DFT results

* TaVPd₂ in No. 99: RPA@r2SCAN mixing enthalpy with respect to P4/nmm TaPd and P4/nmm VPd 6.147 meV/atom